Computed values

When the Cu_{i}-Si_{Hf} associate in monoclinic hafnium(IV) oxide (q = +2, S = 1/2, approximately C1 symmetry) is calculated with HSE06, the sum of Cu atomic spin populations is 0.68 electrons, the sum of Hf atomic spin populations is -0.01 electrons, the sum of O atomic spin populations is 0.33 electrons and the sum of Si atomic spin populations is 0.00 electrons. We ran r²SCAN on HSE06 geometries on the Cu_{i}-Sn_{Si} associate in alpha-quartz silicon(IV) oxide (No. 154) (q = +2, S = 1/2, approximately C1 symmetry) and found that its sum of Cu atomic spin populations is 0.70 electrons, its sum of O atomic spin populations is 0.30 electrons, its sum of Si atomic spin populations is 0.00 electrons and its sum of Sn atomic spin populations is 0.00 electrons.